- conversion of adsorbed CHCHCCHCCH and adsorbed oxygen into adsorbed CHCCHCCHC and adsorbed OH on Rh(100): harmonic transition-state theory on r2SCAN+rVV10//rev-vdW-DF2 (remark: the same calculation in rev-vdW-DF2 missed its lab check on barriers) log10 of the site-normalized forward rate constant in s⁻¹ at unit coverages, 200 °C -0.1, log10 of the site-normalized forward rate constant in s⁻¹ at unit coverages, 300 °C 2.1, log10 of the site-normalized forward rate constant in s⁻¹ at unit coverages, 400 °C 3.6, lg(k<sub>rev</sub>/s⁻¹) at 300 °C, site-normalised, unit coverages 2.0
- InMe3 adsorbed on InP(100)-(2×2), ending in P dimers with one H each, adsorbed without dissociation, 0.72/nm²: r2SCAN+rVV10 (remark: at best metastable, as a reacted form is lower in r2SCAN+rVV10) shortest In-P bond length between adsorbate and surface 2.74 angstrom, largest change in indium-carbon bond length on adsorption 0.055 angstrom
- beta-gallium(III) oxide, K<sub>Ga</sub> defect, charge +1, spin 3/2, on the Ga site with 4 O at a mean 1.84 Å, about C1 symmetry, nucleus: O with 2 Ga at 1.87 to 1.94 Å and 1 K at 2.35 Å, 3.84 Å from the atom with the most spin: PBEsol on HSE06 geometries (remark: a lower, rearranged state exists) isotropic ¹⁷O HFCC -15.0 MHz, ¹⁷O anisotropic hfi parameter (A∥ − a)/2 -29.3 MHz, eQV_zz/h at the ¹⁷O nucleus -8.16 MHz, Voronoi atomic spin population ρ 0.593 electrons
- InGaZnO<sub>4</sub> with an amorphous structure, hydroxyl's H at interstitial H (charge +1): r2SCAN meta-GGA (remark: such values missed their lab check, which had only other elements; a learned potential made the glass; some sites aren't minima in HSE06; some sites include a lasting rearrangement of the glass) ²H nuclear quadrupole coupling constant C_Q for H on O coordinated to 1 In and 2 Zn (mean absolute value, 12 sites) 0.241 MHz
- aqueous-phase Si–H hydrolysis of SiH<sub>2</sub>(OH)-H by H2O, neat H₂O, associative path, 3 added explicit H₂O: DLPNO-CCSD(T)/CBS//B3LYP-D4 plus ωB97M-V/SMD solvation (remark: this method missed its lab check; the change with temperature is unreliable) log10 of the Eyring rate constant per bond (s⁻¹) in pure water at 80 °C -5.7, log10 of the Eyring rate constant per bond (s⁻¹) in pure water at 160 °C -3.8
- Σ9 (221) symmetric tilt grain boundary about the [1-10] axis in fcc Ag, 0 K tensile test along the GB normal without lateral cell relaxation, 450 eV cutoff, 80-site bicrystal with a minimum width of 5.8 Å and a boundary every 14 Å: RPBE (remark: not checked against measurements; usually a few % past an instability) peak normal stress σ<sub>max</sub> in an ab initio tensile test 5.6 GPa
- (101) surface of α-cristobalite SiO<sub>2</sub> with 4.9 Q³ silanols/nm², band of the Si-O stretch of O bonded to Si and Y (the lower in wavenumber of 2 such; one mode per cell) at the reacting site before the step Y-O-H* + HfCl4 → Y-O-HfCl3* + HCl (earlier: YCp3 binds at O-H and loses Cp as CpH, then H2O replaces the grafted group's Cp with OH, releasing CpH (twice)), cell covering 1.6 square nanometres: rev-vdW-DF2 (remark: such values missed their lab check in r2SCAN+rVV10; one OH had gained or lost an atom beforehand, which the equation doesn't show) harmonic vibrational wavenumber ν̃ 1014 cm⁻¹
- KTaO<sub>3</sub> (perovskite), (111) film at 0% biaxial strain, space group Pm-3m, pseudocubic axes a ≤ b ≤ c: DFT-LDA (remark: the same calculation in r2SCAN+rVV10 missed its lab check; r2SCAN+rVV10 missed a lab check of how strain shifts anatase's soft mode; the soft mode is very sensitive to the pseudopotentials) soft-mode frequency along the a axis 103 cm⁻¹, soft-mode frequency ω<sub>s</sub> in the b direction 103 cm⁻¹, ω<sub>soft</sub> (E ∥ c) 103 cm⁻¹, ratio of the soft-mode dielectric strength to the ionic permittivity along a 0.94, soft-mode fraction of the ionic dielectric constant along b 0.94, c-axis soft-mode contribution normalized to the c-axis ionic dielectric constant 0.94
- interstitial H near the interface of non-crystalline SiO<sub>2</sub> on β-Ga<sub>2</sub>O<sub>3</sub>(-201), depth of 1.6 Å in amorphous SiO<sub>2</sub> from interface 2, 1 O neighbor(s) in charge state +1, 1 Ga neighbor(s) in charge state -1: HISS (remark: one site in one model; shallow levels aren't counted; its depth differs with its charge) stable charge state at E<sub>F</sub> = VBM of β-Ga<sub>2</sub>O<sub>3</sub> 1 e, most stable charge state q with Fermi level at the conduction-band minimum of β-Ga<sub>2</sub>O<sub>3</sub> -1 e
- Pca2₁ HfO<sub>2</sub> with 12.5% Sc on cation sites, compensated by vacancies on 3.12% of O sites, epitaxial constraint: polar phase (111), biaxial strain +2%, orientation of lowest energy for this phase, 1 SQS, Hf<sub>28</sub>Sc<sub>4</sub>O<sub>62</sub>: HSE06 on r2SCAN+rVV10 geometries (remark: not checked against measurements) total energy difference with respect to the Pca2_1 ferroelectric film 0.0 meV per formula unit
- cubic Y2O3 in Ia-3, Ca on Y's site next to Si on Y's site, charge -1, spin 1/2, on the Y site with 6 O at a mean 2.28 Å and the Y site with 6 O at a mean 2.28 Å, about C1 symmetry, nucleus: Si with 4 O at 1.66 to 1.70 Å, part of the defect, 3.75 Å from the atom with the most spin: r2SCAN on HSE06 geometries (remark: this charge is never the stable one; the isotropic part lacks core polarization) isotropic ²⁹Si hyperfine parameter A<sub>iso</sub> -21.2 MHz, b(²⁹Si) (A∥ = a + 2b) -0.74 MHz
- Gd-substituted Pbca Hf<sub>0.5</sub>Zr<sub>0.5</sub>O<sub>2</sub> (antipolar orthorhombic), Gd/(all cations) = 12.5%, compensating O vacancy site fraction = 3.12%, epitaxial constraint: polar phase (001), biaxial strain -2%, orientation of lowest energy for this phase, 1 SQS, Hf<sub>14</sub>Zr<sub>14</sub>Gd<sub>4</sub>O<sub>62</sub>: r2SCAN meta-GGA (remark: not checked against measurements) minimum pseudocubic lattice parameter 4.996 angstrom, intermediate-length cell edge in the pseudocubic setting 5.179 angstrom, max(a<sub>pc</sub>, b<sub>pc</sub>, c<sub>pc</sub>) 5.308 angstrom
- acidic hydrolytic cleavage of the Al-O bond joining Al(OH)<sub>2</sub>(H<sub>2</sub>O) and OSi(OH)<sub>3</sub> by H<sub>3</sub>O⁺ in aqueous solution, as a cluster model of aluminum silicate, hydrolysis reaction, 3 additional explicit waters, etchant concentration 1 mol/L: DLPNO-CCSD(T)/CBS//B3LYP-D4 plus ωB97M-V/SMD solvation (remark: this method missed its lab check; the metal has fewer neighbors than in many solids, so may react far more easily than its film; the metal may hold too few waters; ωB97M-V's barriers on metals are below measured ones; forms with a further bridge, which can be much lower, were left out) free energy of activation ΔG<sub>act</sub> (25 °C, max. rise from reactants or any prior minimum) 49.2 kJ mol⁻¹, log10 of the pseudo-first-order Eyring rate constant per bond in s⁻¹ at 25 °C and 1 mol/L etchant 4.2
- amorphous In-Ga oxide (In:Ga = 1:5), O atom (bonded to 1 In and 2 Ga; 2.48 Å from the defect) at an O vacancy holding one H (charge -1; as H on metal; the missing O was bonded to 1 In and 2 Ga; nearest metals Ga at 1.4 Å, Ga at 1.6 Å, In at 2.4 Å, Ga at 2.9 Å and Ga at 3.4 Å): LAK on r2SCAN geometries (remark: such values missed their lab check; a learned potential made the glass; metals trap two of the electrons, and in HSE06 such forms are almost never as stable as charge +1) ¹⁷O C_Q 4.43 MHz
- ordered Hf<sub>0.5</sub>Zr<sub>0.5</sub>O<sub>2</sub> in Pc, W<sub>Hf</sub>–Va<sub>Hf</sub> pair, polar orthorhombic phase, Hf and Zr in alternate (001) planes, charge -1, spin 1/2, about C1 symmetry, nucleus: O with 2 Zr at 2.15 to 2.28 Å, 2 Hf at 2.17 to 2.25 Å and 1 O at 2.23 Å, 2.23 Å from the atom with the most spin: PBEsol on HSE06 geometries (remark: this charge is never the stable one) isotropic ¹⁷O HFCC -35.0 MHz, ¹⁷O anisotropic hfi parameter (A∥ − a)/2 -31.7 MHz, eQV_zz/h at the ¹⁷O nucleus -2.74 MHz, Voronoi atomic spin population ρ 0.196 electrons
- CH3CHCHC(CH3)O adsorbed on Al-terminated NiAl(100): detailed balance with unit sticking on optB88-vdW//rev-vdW-DF2 (remark: the same calculation in rev-vdW-DF2 missed its lab check on binding energies) log10 k<sub>des</sub> (s⁻¹) at 200 °C -17.1, log10 k<sub>des</sub> (s⁻¹) at 300 °C -10.8, log10 k<sub>des</sub> (s⁻¹) at 400 °C -6.4
- decomposition of SiH<sub>3</sub>N(CH<sub>3</sub>)<sub>2</sub>* to N(CH<sub>3</sub>)<sub>2</sub>* + SiH<sub>3</sub>* on t-MoSi<sub>2</sub>(112) with Si termination and a precoverage of 2.4 (CH<sub>3</sub>)<sub>3</sub>CN/nm², 1.65 nm² of surface per periodic cell: rev-vdW-DF2 (remark: this method missed its lab check on clean surfaces' barriers; DFT didn't follow the whole path; it binds differently on the clean surface; the clean surface's cell may differ in width) transition-state destabilisation relative to the clean surface, both energies referenced to the gas (positive = less stable) 1.70 eV
- reactant complex of the gas-phase abstraction Si(CH3)3(N(CH3)2) + Br → Si(CH3)3(N(CH2)(CH3)) + HBr, doublet state: ωB97X-D3(BJ) scissile C–H bond distance 1.10 angstrom, Mayer bond order (MBO) of the C–H bond cleaved during the reaction 0.95, separation of the bromine and hydrogen atoms between which the reaction forms a bond 3.12 angstrom, Mayer bond order of the new Br–H bond made by the reaction 0.00
- V_O defect in the vicinity of the interface between a-Al<sub>2</sub>O<sub>3</sub> and the (001) surface of SnO, 3-coordinate site (bonded to Al) in a-Al<sub>2</sub>O<sub>3</sub>, 4.9 Å away from interface 2, electron chemical potential at the SnO VBM, O<sub>2</sub> molecules as reservoir: HISS (remark: one site in one model; not checked against measurements) E^f (q = +1) 6.92 eV, E^f (q = 0) 6.80 eV
- otherwise hydrogen-terminated Si(110) surface, band of the Si-H stretch of SiH bonded to three Si (4 modes per cell) at the reacting site after the step BCl3(g) → BCl2* + Cl* (at two bonded surface atoms (bare Si and bare Si)), cell covering 1.3 square nanometres: r2SCAN+rVV10 (remark: the product may have lower forms) lowest harmonic frequency in the band 2175 cm⁻¹, upper end of the band's harmonic frequency range 2196 cm⁻¹, ν̃_harm (E ⊥ surface) 2182 cm⁻¹, ω<sub>harm</sub> (E ∥ surface) 2177 cm⁻¹
- O vacancy near the HfO<sub>2</sub>-on-Si(001) interface after F addition to the defect, 1.1 Å from the upper (001) face of Si, interface 1, into amorphous HfO<sub>2</sub>: HSE06 hybrid DFT (remark: one site in one model; includes a wider rearrangement of the stack; this method missed its lab check) Fermi energy relative to the Si VBM at which charge states +1 and -1 are equally stable 1.05 eV
- the reaction Ir(EtCp)(CO)2* → Ir(EtCp)(CO)* + CO* on Ir(111) precovered with 7.4 O per nm², 1.61 nm² cell: rev-vdW-DF2 (remark: this method missed its lab check on clean surfaces' barriers; the saddle has no imaginary mode on a rigid slab; it binds differently on the clean surface) transition-state destabilisation relative to the clean surface, both energies referenced to the gas (positive = less stable) 1.93 eV
- a bilayer of PtSSe (S-Pt-Se from the bottom) in AbC CbA stacking, sites lettered from the bottom, anions in capitals: rev-vdW-DF2 (remark: not checked against measurements; sensitive to the choice of valence shells) total energy minus that of the AbC AcB-stacked structure 112.87 meV per unit cell, vdW gap d<sub>vdW</sub> (atomic plane to atomic plane) 3.686 angstrom
- hexagonal boron nitride, Si<sub>B</sub>–H<sub>i</sub> pair, at the measured lattice, charge +1, spin 1/2, about Cs symmetry, nucleus: Si with 3 N at 1.69 to 1.80 Å, part of the defect and with the most spin: r2SCAN on HSE06 geometries (remark: this charge is never the stable one; the isotropic part lacks core polarization) isotropic ²⁹Si hyperfine parameter A<sub>iso</sub> -1014 MHz, b(²⁹Si) (A∥ = a + 2b) -62.8 MHz